DFT results

## bare MgO(100) surface, surface O atom (bonded to 5 Mg, and to Zn of the adsorbate; 0.1 Å above the adsorbate-free surface's top heavy atom) beside intact adsorbed ZnEt2, coverage 0.71 per nm²
r²SCAN on r²SCAN+rVV10 geometries results
Bader atomic charge q(O) in the electronic ground state: -1.61 e
Bader atomic charge q(O) in the core-hole final state, hole charge counted: -0.94 e

## α-quartz silica [P3221], Sn_Si, charge 0
DFT-r2SCAN results
average partial charge from Bader analysis of 4 oxygen atoms 1.9 Å away from the defect center: -1.43 e
average partial charge from Bader analysis of 4 silicon atoms 3.2 Å away from the defect center: 3.22 e
average partial charge from Bader analysis of 6 oxygen atoms 3.5 Å away from the defect center: -1.62 e
net Bader charge of one oxygen atom located 4.0 Å from the centre of the defect: -1.61 e

## monoclinic IGZO [P2/m], Zn_Ga–Hf_In complex, Ga and Zn ordered in rows, charge 0, on the In site with 6 O at 2.17 to 2.23 Å
DFT-r2SCAN results
average partial charge from Bader analysis of 2 oxygen atoms 1.3 Å away from the defect center: -1.31 e
net Bader charge of one zinc atom located 1.6 Å from the centre of the defect: 1.34 e
average partial charge from Bader analysis of 2 oxygen atoms 2.8 Å away from the defect center: -1.31 e
average partial charge from Bader analysis of 2 zinc atoms 2.9 Å away from the defect center: 1.33 e
average partial charge from Bader analysis of 2 oxygen atoms 3.0 Å away from the defect center: -1.29 e
average partial charge from Bader analysis of 2 oxygen atoms 3.1 Å away from the defect center: -1.31 e

## monoclinic hafnium oxide, V_O–C_O complex, charge 0, on the O site with 3 Hf at 2.04 to 2.14 Å and the O site with 4 Hf at 2.14 to 2.25 Å, atom: O with 4 Hf at 2.03 to 2.28 Å, 4.1 Å from the defect
DFT-r2SCAN results
ground-state q_Bader(O): -1.32 e
defect-induced change in the Bader charge on oxygen: 0.03 e

## p(2×2)-O/Ir(111) (0.25 ML, fcc hollow), O atom (bonded to H and O, and to Ir of the surface; donating an H bond to O) of intact adsorbed H2O2, coverage 0.98 per nm²
r²SCAN on r²SCAN+rVV10 geometries results
remark: at best metastable, as a reacted form is lower
Bader atomic charge q(O) in the electronic ground state: -0.67 e
Bader atomic charge q(O) in the core-hole final state, hole charge counted: -0.53 e
adsorbate Bader electron gain in the core-hole state (overstates charge transfer): 0.70

## hydroxylated anatase TiO2(001), with 4.7 terminal OH per nm², O atom (in C6H15O3Ti; bonded to C and Ti, and to Ti of the surface) of the adsorbed product of the step O-Ti(OiPr)3* + H2O → O-Ti(OH)(OiPr)2* + iPrOH (earlier: Ti(OiPr)4 binds at O-H and loses OiPr as iPrOH), coverage 0.78 per nm²
r²SCAN on r²SCAN+rVV10 geometries results
remark: the real surface's full reconstruction is left out; the product may have lower forms
Bader atomic charge q(O) in the electronic ground state: -1.17 e
Bader atomic charge q(O) in the core-hole final state, hole charge counted: -0.73 e
adsorbate Bader electron gain in the core-hole state (overstates charge transfer): 0.30

## hydroxylated α-Al2O3(0001), with 15.3 bridging OH per nm², surface O atom (bonded to H and 2 Al, and to Hf of the adsorbate; donating 2 H bonds to O; level with the adsorbate-free surface's top heavy atom; one of 2 alike) beside the adsorbed product of the step O-H* + HfCl4 → O-HfCl3* + HCl, coverage 0.73 per nm²
r²SCAN on r²SCAN+rVV10 geometries results
remark: the product may have lower forms
Bader atomic charge q(O) in the electronic ground state: -1.50 e
Bader atomic charge q(O) in the core-hole final state, hole charge counted: -0.94 e
max–min spread in initial-state O 1s chemical shifts among like atoms: 0.34 eV

## a-Si3N4 with 4.3 NH2/nm² and 4.3 NH/nm², O atom (in O2; bonded to O, and to Si of the surface) of reacted O2 (split into O (on N) and O (on Si)), coverage 0.86 per nm²
r²SCAN on r²SCAN+rVV10 geometries results
remark: one small patch, and a learned potential made the glass; the surface is metastable, as it has a lower form; other products may be lower
Bader atomic charge q(O) in the electronic ground state: -0.99 e